{"formula": "CsGaTeS", "sg": "C2/m", "xc": "DFT-HSE06", "calculated smallest direct band-gap energy Eg,dir [eV]": 2.98, "bandgap calculated with spin–orbit coupling (SOC) [eV]": 2.58}
{"formula": "spinel Si₃N₄", "xc": "DFT-r2SCAN", "electronic dielectric permittivity εel (r2SCAN meta-GGA)": 4.90, "expt.": "Si3N4 (phase not stated): electronic permittivity = 4"}
{"formula": "orthorhombic Mn₈CoNiPt₆", "sg": "Fmm2", "xc": "DFT-r2SCAN", "cell volume per atom [Å3/atom]": 14}
{"formula": "orthorhombic NbFe₁₀Co₁₆Ni₈Ga₁₃", "sg": "Pmm2", "xc": "DFT-r2SCAN", "bulk modulus K [GPa]": 182}
{"formula": "hexagonal TaSi₂N₄", "sg": "P-6m2", "xc": "r2SCAN+rVV10", "remark": "the magnetic order is undecided", "magnetic moment [μB/atom]": 0.1}
{"formula": "monoclinic MgHg₂Te₃", "sg": "Cc", "case": "silver interstitial (Agᵢ)", "xc": "r2SCAN+rVV10", "remark": "in a cell of 12 atoms", "volume change on inserting one Ag atom [Å^3]": 18.1}
{"formula": "tetragonal Nb₁₈N₁₉", "sg": "P-4m2", "xc": "DFT-r2SCAN", "magnetic moment [μB/atom]": 0.0}
{"formula": "orthorhombic Ti₃W₂PtB₈", "sg": "Pmmm", "xc": "DFT-r2SCAN", "ρ [g cm⁻³]": 9.84, "formation energy ΔEcp relative to the most competing phases [meV atom⁻¹]": 62, "cohesive energy [eV atom⁻¹]": 6.87, "total density of states (TDOS) at EF [per eV per atom]": 0.34}
{"formula": "GeSiSb2As2", "sg": "P3m1", "xc": "DFT-r2SCAN", "calculated band gap [eV]": 0.1}
{"formula": "TaRh6In5", "sg": "P4/mmm", "xc": "DFT-r2SCAN", "bulk modulus K [GPa]": 179}
{"formula": "orthorhombic ZnBeGeSiN₄", "sg": "Pmc2₁", "xc": "DFT-HSE06", "calculated smallest direct band-gap energy Eg,dir [eV]": 4.31, "ρ [g cm⁻³]": 4.94, "formation energy ΔEcp relative to the most competing phases [meV atom⁻¹]": 48}
{"formula": "monoclinic ScZr₂Ir₃SnTe₂", "sg": "Cm", "xc": "DFT-HSE06", "calculated band gap [eV]": 1.2}
{"formula": "Hf4C3N", "sg": "R-3m", "xc": "DFT-r2SCAN", "cell volume per atom [Å3/atom]": 12}
{"formula": "NaOH·H2O", "sg": "Pbca", "xc": "DFT-r2SCAN", "cell volume per atom [Å3/atom]": 9}
{"formula": "orthorhombic MgGa₂GeN₄(100)", "sg": "Pmn2₁", "xc": "DFT-r2SCAN", "specific surface energy [J/m^2]": 1.9}
{"formula": "HgAl2GeAs4", "sg": "I-42m", "xc": "r2SCAN+rVV10", "E_f [eV atom⁻¹]": -0.3}